PET-MAD-S 1.6 (machine-learned potential) gives CaPtH₄ (space group Immm, orthorhombic) a shear modulus (VRH average) of 15.88 GPa, a Young's modulus E in the Hill approximation of 43.01 GPa, a ν (Hill average) of 0.354, a longitudinal sound velocity vl (polycrystalline) of 3.377 km s⁻¹, a transverse wave speed cT in a polycrystalline solid of 1.605 km s⁻¹ and a Debye temperature ΘD from the average sound velocity of 243.6 K.
Stillinger-Weber (force field) predicts that ZnHg4SeTe4 (space group P1) has a shear modulus (VRH average) of 16.21 GPa, a Young's modulus E in the Hill approximation of 43.56 GPa, a highest Γ-point phonon frequency of the simulation cell of 282.1 1/cm, a Zn₅SeTe₄–Hg₅SeTe₄ mixing energy (I4̄ endmembers as reference) of 3.146 meV/atom, a ν (Hill average) of 0.344 and a longitudinal sound velocity vl (polycrystalline) of 2.969 km s⁻¹.
PET-OMat-S (machine-learned potential) predicts that Nb₆PtAl (space group Pm3̄, cubic) has a shear modulus (VRH average) of 60.59 GPa, a Young's modulus E in the Hill approximation of 161.5 GPa, a C11 of 273.6 GPa, a C12 of 104.9 GPa, a C44 of 48.43 GPa and a highest Γ-point phonon frequency of the simulation cell of 281.1 1/cm.
r²SCAN gives MgBeSi₂As₄ (space group I4̄, tetragonal) a shear modulus (VRH average) of 43.73 GPa, a Young's modulus E in the Hill approximation of 109.6 GPa, a C11 of 115.2 GPa, a C12 of 50.78 GPa, a C13 of 55.05 GPa and a C33 of 115.0 GPa.
PET-OMAD-S (machine-learned potential) predicts that RbCdBiBr5Cl (space group P1) has a shear modulus (VRH average) of 4.30 GPa, a Young's modulus E in the Hill approximation of 11.40 GPa, a highest Γ-point phonon frequency of the simulation cell of 206.8 1/cm, a RbCdBiBr₆–RbCdBiCl₆ mixing energy (P312 endmembers as reference) of -0.633 meV/atom, a ν (Hill average) of 0.327 and a longitudinal sound velocity vl (polycrystalline) of 1.989 km s⁻¹.
EAM (force field) predicts that Fe₃Co₆Ni₄Pd₂ (space group Cm, monoclinic) has a shear modulus (VRH average) of 52.74 GPa, a Young's modulus E in the Hill approximation of 142.4 GPa, a highest Γ-point phonon frequency of the simulation cell of 280.0 1/cm, a ν (Hill average) of 0.349, a longitudinal sound velocity vl (polycrystalline) of 4.997 km s⁻¹ and a transverse wave speed cT in a polycrystalline solid of 2.403 km s⁻¹.
PET-MAD-S 1.6 (machine-learned potential) predicts that Y₄AlZn₅ (space group Amm2, orthorhombic) has a shear modulus (VRH average) of 34.21 GPa, a Young's modulus E in the Hill approximation of 86.55 GPa, a highest Γ-point phonon frequency of the simulation cell of 297.7 1/cm, an Y₂Al₃–Y₂Zn₃ mixing energy (Cmcm endmembers as reference) of -7.479 meV/atom, a ν (Hill average) of 0.265 and a longitudinal sound velocity vl (polycrystalline) of 4.421 km s⁻¹.
GFN1-xTB (tight binding) gives InGa₅P₆ (space group Pmm2, orthorhombic) a shear modulus (VRH average) of 34.16 GPa, a Young's modulus E in the Hill approximation of 88.40 GPa, a ν (Hill average) of 0.294 and a Vickers hardness (empirical model) of 5.157 GPa.
PET-OMat-S+D3(BJ) (machine-learned potential) gives Sb₂S₂Te (space group R3̄m, rhombohedral) a shear modulus (VRH average) of 18.25 GPa, a Young's modulus E in the Hill approximation of 47.77 GPa, a C11 of 62.00 GPa, a C12 of 30.45 GPa, a C13 of 33.19 GPa and a C33 of 56.89 GPa.
MACE-MPA-0 (machine-learned potential) gives ordered Cs₀.₅K₀.₅S (space group Imm2, orthorhombic) (remark: doubtful: it relaxed to a cell whose proportions differ from the given one's by over 8%) a shear modulus (VRH average) of 5.25 GPa, a Young's modulus E in the Hill approximation of 14.09 GPa, a ν (Hill average) of 0.342, a longitudinal sound velocity vl (polycrystalline) of 2.962 km s⁻¹, a transverse wave speed cT in a polycrystalline solid of 1.452 km s⁻¹ and a Debye temperature ΘD from the average sound velocity of 142.7 K.
PET-MAD-S 1.6 (machine-learned potential) predicts that BaSrIn4P4 (space group P2/m) has a shear modulus (VRH average) of 32.62 GPa, a Young's modulus E in the Hill approximation of 81.09 GPa, a highest Γ-point phonon frequency of the simulation cell of 302.6 1/cm, a SrIn₂P₂–BaIn₂P₂ mixing energy (R3̄m endmembers as reference) of 4.635 meV/atom, a ν (Hill average) of 0.243 and a longitudinal sound velocity vl (polycrystalline) of 4.421 km s⁻¹.
rVV10 gives MnPtSe₄ (space group C2/m, monoclinic) (remark: not the ground state) a shear modulus (VRH average) of 22.63 GPa, a Young's modulus E in the Hill approximation of 58.20 GPa, a maximum atom-resolved spin moment of 2.937 μB and a ν (Hill average) of 0.286.
GGA-PBEsol predicts that Ni₉PbGe₂ (space group P3̄m1, trigonal) has a shear modulus (VRH average) of 82.87 GPa, a Young's modulus E in the Hill approximation of 218.4 GPa, a highest Γ-point phonon frequency of the simulation cell of 296.7 1/cm, a Ni₃Ge–Ni₃Pb mixing energy (Pm3̄m endmembers as reference) of 33.99 meV/atom, a ν (Hill average) of 0.318 and a longitudinal sound velocity vl (polycrystalline) of 5.458 km s⁻¹.
SevenNet-0 (machine-learned potential) predicts that Y₃MnAl₃Si₂ (space group P6̄2m, hexagonal) has a shear modulus (VRH average) of 30.98 GPa, a Young's modulus E in the Hill approximation of 81.17 GPa, a C11 of 93.85 GPa, a C12 of 50.00 GPa, a C13 of 57.36 GPa and a C33 of 138.2 GPa.
PET-OMat-S (machine-learned potential) predicts that Nb₂CrCo (space group P4/mmm, tetragonal) has a shear modulus (VRH average) of 57.07 GPa, a Young's modulus E in the Hill approximation of 155.5 GPa, a C11 of 283.2 GPa, a C12 of 142.8 GPa, a C13 of 138.4 GPa and a C33 of 290.0 GPa.
PET-OMat-S (machine-learned potential) predicts that Fe₅CoPd₂Pt₂ (space group Pmm2, orthorhombic) has a shear modulus (VRH average) of 53.19 GPa, a Young's modulus E in the Hill approximation of 141.3 GPa, a highest Γ-point phonon frequency of the simulation cell of 233.4 1/cm, a Fe₅CoPt₄–Fe₅CoPd₄ mixing energy (Pmmm endmembers as reference) of -3.914 meV/atom, a ν (Hill average) of 0.328 and a longitudinal sound velocity vl (polycrystalline) of 4.226 km s⁻¹.
PET-OMat-S (machine-learned potential) predicts that ordered Zr₀.₅Ti₀.₅Fe (space group P4/mmm, tetragonal) has a shear modulus (VRH average) of 72.96 GPa, a Young's modulus E in the Hill approximation of 190.1 GPa, a C11 of 297.5 GPa, a C12 of 80.74 GPa, a C13 of 96.88 GPa and a C33 of 301.8 GPa.
PET-OMAD-S (machine-learned potential) predicts that Zr₂Pd₂InBi (space group I4̄2d, tetragonal) has a shear modulus (VRH average) of 48.57 GPa, a Young's modulus E in the Hill approximation of 127.3 GPa, a C11 of 171.4 GPa, a C12 of 84.26 GPa, a C13 of 81.24 GPa and a C33 of 170.5 GPa.
rigid-ion Morse (force field) gives Ni₂SnO₄ (space group Fd3̄m, cubic) a shear modulus (VRH average) of 50.85 GPa, a Young's modulus E in the Hill approximation of 138.1 GPa, a C11 of 185.5 GPa, a C12 of 150.0 GPa, a C44 of 99.37 GPa and a highest Γ-point phonon frequency of the simulation cell of 845.0 1/cm.
PET-OMAD-S (machine-learned potential) predicts that Ca₃GeN₃ (space group R3̄, rhombohedral) has a shear modulus (VRH average) of 75.86 GPa, a Young's modulus E in the Hill approximation of 178.4 GPa, a C11 of 162.6 GPa, a C12 of 41.01 GPa, a C13 of 54.96 GPa and a C33 of 207.7 GPa.
PET-MAD-S 1.6 (machine-learned potential) gives ordered Ta₀.₈Nb₀.₂W (space group P4/mmm, tetragonal) a shear modulus (VRH average) of 58.11 GPa, a Young's modulus E in the Hill approximation of 157.5 GPa, a C11 of 247.9 GPa, a C12 of 146.8 GPa, a C13 of 147.4 GPa and a C33 of 247.6 GPa.
PET-OMat-S (machine-learned potential) gives Hf₈Mo₃WPb₄ (space group I4/mmm, tetragonal) (remark: doubtful: it relaxed to a cell whose proportions differ from the given one's by over 8%) a shear modulus (VRH average) of 37.06 GPa, a Young's modulus E in the Hill approximation of 98.53 GPa, a highest Γ-point phonon frequency of the simulation cell of 196.9 1/cm, a Hf₂MoPb–Hf₂WPb mixing energy (P4/mmm endmembers as reference) of 0.942 meV/atom, a ν (Hill average) of 0.329 and a longitudinal sound velocity vl (polycrystalline) of 3.290 km s⁻¹.
PET-OMat-S (machine-learned potential) gives LaRhGa₄Si₂ (space group P4/mmm, tetragonal) a shear modulus (VRH average) of 39.82 GPa, a Young's modulus E in the Hill approximation of 103.4 GPa, a C11 of 126.1 GPa, a C12 of 66.32 GPa, a C13 of 63.31 GPa and a C33 of 132.2 GPa.
MACE-MPA-0 (machine-learned potential) gives V₂Mo₅ (space group C2/m, monoclinic) a shear modulus (VRH average) of 99.69 GPa, a Young's modulus E in the Hill approximation of 268.6 GPa, a ν (Hill average) of 0.347, a longitudinal sound velocity vl (polycrystalline) of 6.831 km s⁻¹, a transverse wave speed cT in a polycrystalline solid of 3.305 km s⁻¹ and a Debye temperature ΘD from the average sound velocity of 447.2 K.
rev-vdW-DF2 gives CsRb₂K₂LiBi₂ (space group R3̄m, rhombohedral) a shear modulus (VRH average) of 5.20 GPa, a Young's modulus E in the Hill approximation of 13.51 GPa, a C11 of 24.64 GPa, a C12 of 7.51 GPa, a C13 of 2.89 GPa and a C33 of 24.94 GPa.
PET-MAD-S 1.6 (machine-learned potential) predicts that NaCdP (space group F4̄3m, cubic) has a shear modulus (VRH average) of 30.94 GPa, a Young's modulus E in the Hill approximation of 76.53 GPa, a C11 of 94.93 GPa, a C12 of 25.19 GPa, a C44 of 28.57 GPa and a ν (Hill average) of 0.237.
rVV10 gives CdMn2Br6 (space group P-31m) a shear modulus (VRH average) of 10.61 GPa, a Young's modulus E in the Hill approximation of 27.70 GPa, a C11 of 54.04 GPa, a C12 of 21.33 GPa, a C13 of 12.38 GPa and a C33 of 28.33 GPa.
MACE-MPA-0 (machine-learned potential) gives Ag₃SiTe₄ (space group I4̄2m, tetragonal) a shear modulus (VRH average) of 9.24 GPa, a Young's modulus E in the Hill approximation of 25.39 GPa, a C11 of 40.24 GPa, a C12 of 29.30 GPa, a C13 of 30.27 GPa and a C33 of 41.82 GPa.
MACE-MPA-0 (machine-learned potential) predicts that La₄Pd₂Ag₅ (space group P2/m, monoclinic) has a shear modulus (VRH average) of 16.04 GPa, a Young's modulus E in the Hill approximation of 43.67 GPa, a ν (Hill average) of 0.361, a longitudinal sound velocity vl (polycrystalline) of 3.086 km s⁻¹, a transverse wave speed cT in a polycrystalline solid of 1.437 km s⁻¹ and a Debye temperature ΘD from the average sound velocity of 163.9 K.
PET-MAD-S 1.6 (machine-learned potential) predicts that RbGeF₂Cl (space group P2₁/m, monoclinic) has a shear modulus (VRH average) of 5.99 GPa, a Young's modulus E in the Hill approximation of 15.35 GPa, a ν (Hill average) of 0.281, a longitudinal sound velocity vl (polycrystalline) of 2.485 km s⁻¹, a transverse wave speed cT in a polycrystalline solid of 1.372 km s⁻¹ and a Debye temperature ΘD from the average sound velocity of 157.4 K.
PET-OMAD-S+D3(BJ) (machine-learned potential) gives Ta2W2O11 (space group R-3m) a shear modulus (VRH average) of 25.16 GPa, a Young's modulus E in the Hill approximation of 65.73 GPa, a C11 of 146.6 GPa, a C12 of 79.31 GPa, a C13 of 33.29 GPa and a C33 of 44.37 GPa.
PET-OMat-S (machine-learned potential) gives SrMg₃Hf₂Zr₂Sb₈ (space group C2/m, monoclinic) a shear modulus (VRH average) of 23.10 GPa, a Young's modulus E in the Hill approximation of 60.87 GPa, a highest Γ-point phonon frequency of the simulation cell of 205.7 1/cm, a Mg₂HfZrSb₄–Sr₂HfZrSb₄ mixing energy (P2/m endmembers as reference) of 23.47 meV/atom, a ν (Hill average) of 0.317 and a longitudinal sound velocity vl (polycrystalline) of 3.665 km s⁻¹.